Task: estimate the transition-state theory on optB88-vdW//r2SCAN+rVV10 (no better than guessing on published processes) result for the initial uptake of pentakis(dimethylamido)tantalum with no inhibitor on clean Cu(111) compared with amorphous Al2O3 with an OH density of 7.2 nm⁻² (precursor partial pressure 10 Pa) (remark: r2SCAN+rVV10 missed its lab check on sticking probabilities; first steps on ideal surfaces, not a film's selectivity; one patch of a glass that a learned potential made; the slab has a lower form; this approach missed its lab check on selectivity; uptake on Cu(111) may be too high).
Answer: log10 of the ratio of the uptake rate on Cu(111) to that on Al2O3 at 150 °C 0.0, log10 of the ratio of the uptake rate on Cu(111) to that on Al2O3 at 250 °C -0.1 and log10 of the ratio of the uptake rate on Cu(111) to that on Al2O3 at 350 °C -0.5